With PBE0-D3(BJ) on r2SCAN+rVV10 geometries, we obtain for the reaction Hf-N + H2O → Hf-OH + H-N of one molecule with one Hf-N bond in a-Hf2Si2O5N2 (one typical site, bond length 2.08 Å, attacked Hf bound to 5 O and 2 N, leaving N bound to 1 Si and 2 Hf with angles of 106° and 122° to that bond) (remark: a learned potential made the glass) a theoretical E_LUMO − E_HOMO at Γ for the starting cell without the molecule of 5.32 eV and a theoretical zone-center band gap of the supercell with the intact molecule next to the reaction site of 5.30 eV. With PBE0-D3(BJ) on r2SCAN+rVV10 geometries, we obtain for the reaction Si-H + H2 → Si-H + H2 of one molecule with one Si-H bond in amorphous hydrogenated silicon carbide (a-SiC:H) containing 42 at.% hydrogen (Si40C44H60 model) (attack at Si bearing 1 H and 3 C, leaving H attached to 1 Si, at one 1.5 Å bond selected for a low-energy product) (remark: the glass is a bond-switching model) a theoretical E_LUMO − E_HOMO at Γ for the starting cell without the molecule of 4.32 eV, a theoretical zone-center band gap of the supercell with the intact molecule next to the reaction site of 4.33 eV, a theoretical zone-centre energy gap of the cell at the reaction's saddle point of 4.33 eV and a theoretical Γ–Γ gap of the periodic cell in the product configuration of 4.32 eV. With PBE0-D3(BJ) on r2SCAN+rVV10 geometries, we obtain for the reaction Si-N + HBr → Si-Br + H-N of one molecule with one Si-N bond in hydrogenated amorphous SiCN with 39 atomic percent hydrogen (simulated as Si36N22C28H54) (at a representative 1.76 Å Si–N bond, attacked Si coordinated by 1 H, 1 N and 2 C, leaving N by 3 Si at 106° and 117° to the bond) (remark: the glass is a bond-switching model) a theoretical E_LUMO − E_HOMO at Γ for the starting cell without the molecule of 5.49 eV, a theoretical zone-center band gap of the supercell with the intact molecule next to the reaction site of 5.47 eV and a theoretical Γ–Γ gap of the periodic cell in the product configuration of 5.58 eV. With r2SCAN+rVV10, we obtain for the reaction Si-C + HF → Si-F + H-C of one molecule with one Si-C bond in hydrogenated amorphous SiCN with 21 atomic percent hydrogen (simulated as Si46N32C26H28) (for one representative 1.91 Å Si–C bond, attacked Si coordinated by 2 N and 2 C, leaving C by 1 H and 3 Si, at 97°, 112° and 127° to the breaking bond) (remark: the glass is a bond-switching model; this glass's gap and easiest reactions may be those of defects) a theoretical E_LUMO − E_HOMO at Γ for the starting cell without the molecule of 3.06 eV, a theoretical zone-center band gap of the supercell with the intact molecule next to the reaction site of 3.10 eV, a theoretical zone-centre energy gap of the cell at the reaction's saddle point of 2.92 eV and a theoretical Γ–Γ gap of the periodic cell in the product configuration of 2.89 eV. Calculations on the reaction Al-O + NH3 → Al-NH2 + H-O of one molecule with one Al-O bond in a-Zr2Al2O7 (at a representative 1.78 Å Al–O bond, with the attacked Al coordinated by 5 O, and the leaving O by 2 Al and 1 Zr at 95° and 136° to that bond) with PBE0-D3(BJ) on r2SCAN+rVV10 geometries (remark: a learned potential made the glass) yield a theoretical E_LUMO − E_HOMO at Γ for the starting cell without the molecule of 6.10 eV and a theoretical zone-center band gap of the supercell with the intact molecule next to the reaction site of 6.04 eV. With r2SCAN+rVV10, we obtain for the reaction B-N + H2 → B-H + H-N of one molecule with one B-N bond in Si28B24N54C8H10 model of amorphous SiBCN with 8 at.% hydrogen (at one 1.46 Å bond selected for its low-energy transition state, attacked B coordinated to 1 N and 2 C, leaving N to 1 B and 2 Si at 98° and 130° to that bond) (remark: the glass is a bond-switching model; this glass's gap and easiest reactions may be those of defects) a theoretical E_LUMO − E_HOMO at Γ for the starting cell without the molecule of 2.25 eV and a theoretical zone-center band gap of the supercell with the intact molecule next to the reaction site of 2.25 eV. With PBE0-D3(BJ) on r2SCAN+rVV10 geometries, we obtain for the reaction P-O + NH3 → P-NH2 + H-O of one molecule with one P-O bond in borophosphosilicate glass with a 3:2:14 molar ratio of boron to phosphorus to silicon (model composition Si28B6P4O75) (single site chosen for low TS energy, bond length: 1.56 Å, attacked P coordination: 4 O, leaving O coordination: 1 B + 1 P, bond angle at that O: 110°) (remark: the glass is a bond-switching model) a theoretical E_LUMO − E_HOMO at Γ for the starting cell without the molecule of 7.63 eV, a theoretical zone-center band gap of the supercell with the intact molecule next to the reaction site of 7.25 eV and a theoretical Γ–Γ gap of the periodic cell in the product configuration of 7.43 eV. With PBE0-D3(BJ) on r2SCAN+rVV10 geometries, we obtain for the reaction Hf-O + H2 → Hf-H + H-O of one molecule with one Hf-O bond in a-HfO2 (one bond chosen for a low-lying TS, d(Hf–O) = 2.35 Å, ∠Hf–O–Hf = 101° and 139° from this bond, 6 O on the attacked Hf, 3 Hf on the leaving O) (remark: a learned potential made the glass) a theoretical E_LUMO − E_HOMO at Γ for the starting cell without the molecule of 6.44 eV, a theoretical zone-center band gap of the supercell with the intact molecule next to the reaction site of 6.50 eV, a theoretical zone-centre energy gap of the cell at the reaction's saddle point of 6.23 eV and a theoretical Γ–Γ gap of the periodic cell in the product configuration of 6.29 eV. Calculations on the reaction P-O + HF → P-F + H-O of one molecule with one P-O bond in phosphosilicate glass with one P to eight Si (modelled as Si32P4O74) (at one 1.57 Å bond picked as typical, with the attacked P bonded to 4 O, and the leaving O to 1 P and 1 Si at an angle of 132° to the bond) with r2SCAN+rVV10 (remark: the glass is a bond-switching model) yield a theoretical E_LUMO − E_HOMO at Γ for the starting cell without the molecule of 5.94 eV, a theoretical zone-center band gap of the supercell with the intact molecule next to the reaction site of 5.96 eV and a theoretical Γ–Γ gap of the periodic cell in the product configuration of 5.90 eV.